a free-standing (111) film of 5 cation layers cut from monoclinic (P21/c) Hf0.5Zr0.5O2, Hf and Zr in alternate planes, with 2 × (O replaced by 2 F) on each face per 49 Å² cell; LDA on r2SCAN+rVV10 geometries (remark: not checked against measurements); surface energy (mean of both faces, relative to the crystal and free HF and H2O at 0 K) 0.12 J/m²; energy relative to the bulk monoclinic (P21/c) phase and free HF and H2O at 0 K 37.6 meV per cation; energy change from the bare film (per O replaced by 2 F, taking up HF and giving off H2O, negative if favorable) -2.225 eV; magnitude of the difference between its faces' vacuum levels 0.04 eV
free-standing (010) slab of polar orthorhombic (Pca21) ZrO₂ with 2 cation layers, polar axis c, with 2 H2O taken up on each face per 27 Å² cell; LDA on r2SCAN+rVV10 geometries (remark: the same calculation in r2SCAN+rVV10 missed its lab check); surface energy (mean of both faces, relative to the crystal and free H2O at 0 K) -0.41 J/m²
a free-standing (100) film of 8 cation layers cut from tetragonal (P42/nmc) HfO2, indexed on a 3.6 × 3.6 × 5.2 Å cell, with 3 H2O taken up on each face per 37 Å² cell; one-shot HSE06 on r2SCAN+rVV10 orbitals and geometries (remark: the same calculation in r2SCAN+rVV10 missed its lab check; it may have no barrier to the lower form; only metastable); surface energy (mean of both faces, relative to the crystal and free H2O at 0 K) -0.19 J/m²